Simulation summary

Formula & Space group & Theory & Result \\
\hline
La3RhPt & P21/m & r2SCAN meta-GGA & interband ε2 (0.5 eV) 67; interband ε2 (0.75 eV) 49; interband ε2 (1 eV) 37; interband ε2 (1.25 eV) 32; interband ε2 (1.5 eV) 24; interband ε2 (2 eV) 15 \\
Ca4Ag3Ga & P4/mmm & r2SCAN meta-GGA & interband ε2 (0.5 eV) 60; interband ε2 (0.75 eV) 30; interband ε2 (1 eV) 14; interband ε2 (1.25 eV) 7.7; interband ε2 (1.5 eV) 8.0; interband ε2 (2 eV) 6.6 \\
Sc$_5$CSe$_4$ & I4/mmm, tetragonal & r2SCAN meta-GGA & interband ε2 (0.5 eV) 31; interband ε2 (0.75 eV) 12; interband ε2 (1 eV) 4.0; interband ε2 (1.25 eV) 1.9; interband ε2 (1.5 eV) 2.3; interband ε2 (2 eV) 4.5 \\
Mg2Bi & P4/nmm & r2SCAN+rVV10 & interband ε2 (0.5 eV) 22; interband ε2 (0.75 eV) 15; interband ε2 (1 eV) 16; interband ε2 (1.25 eV) 18; interband ε2 (1.5 eV) 14; interband ε2 (2 eV) 19 \\
B1 scandium monophosphide & - & r2SCAN meta-GGA & interband ε2 (3 eV) 12; interband ε2 (5 eV) 11 \\
TiRh$_2$Au & P4/mmm, tetragonal & r2SCAN meta-GGA & interband ε2 (3 eV) 26; interband ε2 (5 eV) 5.5 \\
A15 Mo3Ga & Pm-3n & r2SCAN meta-GGA & interband ε2 (0.5 eV) 51; interband ε2 (0.75 eV) 66; interband ε2 (1 eV) 49; interband ε2 (1.25 eV) 44; interband ε2 (1.5 eV) 42; interband ε2 (2 eV) 32 \\
Pt$_2$InAl & Pmmm, orthorhombic & r2SCAN meta-GGA & interband ε2 (3 eV) 10; interband ε2 (5 eV) 7.1 \\
YbAg & Pnma, orthorhombic & r2SCAN meta-GGA & interband ε2 (3 eV) 5.1; interband ε2 (5 eV) 2.9 \\
La$_2$YGa$_2$ & P4/mbm, tetragonal & r2SCAN meta-GGA & interband ε2 (0.5 eV) 31; interband ε2 (0.75 eV) 42; interband ε2 (1 eV) 43; interband ε2 (1.25 eV) 33; interband ε2 (1.5 eV) 24; interband ε2 (2 eV) 10 \\
ErRh3B2 & P6/mmm & r2SCAN meta-GGA & interband ε2 (0.5 eV) 48; interband ε2 (0.75 eV) 37; interband ε2 (1 eV) 28; interband ε2 (1.25 eV) 25; interband ε2 (1.5 eV) 25; interband ε2 (2 eV) 15 \\
Y$_2$PdGa$_{10}$ & I4/mmm, tetragonal & r2SCAN meta-GGA & interband ε2 (0.5 eV) 106; interband ε2 (0.75 eV) 63; interband ε2 (1 eV) 32; interband ε2 (1.25 eV) 28; interband ε2 (1.5 eV) 34; interband ε2 (2 eV) 32 \\